DFT results

Mo$_2$RuNiSi$_2$ in F-43m, #216 was studied in SOGGA11, where its N(E) within ~0.4 eV of E$_F$ equals 0.947 states/eV per atom and its highest spin magnetic moment among all atomic sites equals 0.000 μB.

TlSe-type InGaSe$_2$ (started as I4cm) was studied in DFT (PBEsol), where its N(E) within ~0.4 eV of E$_F$ equals 0.131 states/eV per atom and its energy relative to the I4/mcm phase equals -27.24 meV/atom.

Within r2SCAN+rVV10, Au$_3$Ag$_4$Zn$_2$In$_3$ in P3m1, #156 is found to have a N(E) within ~0.4 eV of E$_F$ of 0.263 states/eV per atom.

B5Al3PSb7 in Pmm2 was studied in WC, where its N(E) within ~0.4 eV of E$_F$ equals 0.079 states/eV per atom.

Within r2SCAN meta-GGA, Mg$_2$Cu$_5$O$_7$ in Imm2, #44 is found to have a N(E) within ~0.4 eV of E$_F$ of 0.560 states/eV per atom, an electron spin polarization in an energy window around E$_F$ of -71.97 % and a highest spin magnetic moment among all atomic sites of 0.626 μB.

TiNb3S4Se4 in P3m1 was studied in optB88-vdW+SOC, where its N(E) within ~0.4 eV of E$_F$ equals 0.633 states/eV per atom, its highest spin magnetic moment among all atomic sites equals 0.131 μB and its maximum magnitude of the site-projected orbital moment equals 0.001 μB.

Within HSEsol, TaW$_3$Se$_8$ in P-6m2, #187 is found to have a N(E) within ~0.4 eV of E$_F$ of 0.152 states/eV per atom.

Hf3Si in I-4 was studied in HSE06 hybrid DFT, where its N(E) within ~0.4 eV of E$_F$ equals 0.629 states/eV per atom.

AgPdAu$_2$In in P3m1, #156 (on the lattice of CoPdAu2In) was studied in r2SCAN meta-GGA, where its N(E) within ~0.4 eV of E$_F$ equals 0.311 states/eV per atom.

W$_3$NbS$_6$Te$_2$ in Imm2, #44 was studied in rVV10, where its N(E) within ~0.4 eV of E$_F$ equals 0.358 states/eV per atom.

HfZr$_3$STe$_7$ in P3m1, #156 (-1.6% biaxial strain in the (0001) plane) was studied in rev-vdW-DF2, where its N(E) within ~0.4 eV of E$_F$ equals 0.355 states/eV per atom, its E$_{strained}$ − E$_{unstrained}$ equals 3.580 meV/atom and its average of the two in-plane principal stresses (tension taken as positive) equals -1.283 GPa.

Within LDA+SOC, NiTeO in P4/nmm is found to have a N(E) within ~0.4 eV of E$_F$ of 0.757 states/eV per atom.

Within TM, Sc$_3$YN$_2$ in P6$_3$/mmc, #194 is found to have a N(E) within ~0.4 eV of E$_F$ of 0.739 states/eV per atom.

SnIn$_6$Te$_{10}$ in R-3m, #166 was studied in SG4, where its N(E) within ~0.4 eV of E$_F$ equals 0.385 states/eV per atom.

FeZn$_{13}$ in C2/m, #12 was studied in HSE12s, where its N(E) within ~0.4 eV of E$_F$ equals 0.199 states/eV per atom.

tungsten mononitride (WN) in Pnma, #62 was studied in r2SCAN meta-GGA, where its N(E) within ~0.4 eV of E$_F$ equals 0.383 states/eV per atom.

Within SOGGA, triclinic cupric tungstate in P-1, #2 (+3% uniaxial strain along [001], other dimensions held) is found to have a N(E) within ~0.4 eV of E$_F$ of 0.393 states/eV per atom, an E$_{strained}$ − E$_{unstrained}$ of 3.929 meV/atom and a uniaxial stress σ (positive in tension) of 4.194 GPa.

Within DFT (PBEsol), CoNiB in Aem2, #39 (+1.5% biaxial strain in the (100) plane, other dimensions held) is found to have a N(E) within ~0.4 eV of E$_F$ of 1.034 states/eV per atom, an electron spin polarization in an energy window around E$_F$ of -29.31 %, a highest spin magnetic moment among all atomic sites of 0.729 μB, an E$_{strained}$ − E$_{unstrained}$ of 7.357 meV/atom and an average of the two in-plane principal stresses (tension taken as positive) of 8.976 GPa.

Within r2SCAN+rVV10, chromium diantimonide (CrSb$_2$) in Pnn2, #34 is found to have a N(E) within ~0.4 eV of E$_F$ of 0.285 states/eV per atom and a highest spin magnetic moment among all atomic sites of 2.968 μB. As measured, CrSb2 (marcasite/loellingite type, Pnnm) has an ordered moment of 1.94 μB (for Cr, 4 K, neutron diffraction).

Within DFT (PBEsol), CaCdCu$_4$O$_6$ in Pmm2, #25 is found to have a N(E) within ~0.4 eV of E$_F$ of 0.285 states/eV per atom.

Within DFT-LDA, CrPt2Cd in P4/mmm is found to have a N(E) within ~0.4 eV of E$_F$ of 0.794 states/eV per atom and a highest spin magnetic moment among all atomic sites of 2.114 μB.

Within revTPSS, In$_4$Al$_2$N$_3$Sb$_3$ in P3m1, #156 is found to have a N(E) within ~0.4 eV of E$_F$ of 0.322 states/eV per atom.

Ba$_2$Au$_6$Tl$_5$Pb in Pm, #6 was studied in r2SCAN meta-GGA, where its N(E) within ~0.4 eV of E$_F$ equals 0.351 states/eV per atom.

CrRu2ZnHg in Pmmn was studied in DFT (PBEsol), where its N(E) within ~0.4 eV of E$_F$ equals 0.850 states/eV per atom, its modulus of rigidity (Hill average) equals 49.15 GPa, its E$_{VRH}$ equals 132.4 GPa, its Hill-averaged Poisson ratio equals 0.347, its longitudinal wave speed c$_L$ in a polycrystal equals 4.212 km s⁻¹ and its transverse sound velocity v$_t$ of the polycrystalline aggregate equals 2.039 km s⁻¹.